Calculated properties

1. Ca2 Ge1 S3 in No. 15: rSCAN (remark: doubtful: it includes the strain energy of another functional's geometry) formation energy per atom -1.67 eV atom⁻¹
2. Ag1 Mo1 Pd4 in No. 47, -1.2% biaxial strain in the (010) plane: PET-OMAD-S (machine-learned potential) strain energy Es 3.330 meV atom⁻¹, mean biaxial stress (tension positive) -2.760 GPa
3. Cd1 Hg3 Mg2 O6 in No. 12: PBEsol calculated minimum direct band gap 1.609 eV
4. C₄H₁₀N₁₂O₈ in No. 15, at 6 GPa: r2SCAN+D3(BJ) calculated VBM–CBM gap 3.16 eV
5. NbMo3CN3 in P3m1, +0.8% biaxial strain in the (0001) plane: r2SCAN mean density of states in a window of roughly ±0.2 eV centred on EF 0.326 states/eV per atom, strain energy Es 2.542 meV atom⁻¹, mean biaxial stress (tension positive) 5.113 GPa
6. Al2 In2 Pb1 Sr1 Te8 in No. 89: OFR2 calculated VBM–CBM gap 0.95 eV
7. S2 Zr1, two-dimensional crystal: PBEsol calculated minimum direct band gap 1.613 eV
8. Bi1 Pt1 Sn6 in No. 148: LDA (remark: doubtful: it includes the strain energy of another functional's geometry) formation energy per atom -0.10 eV atom⁻¹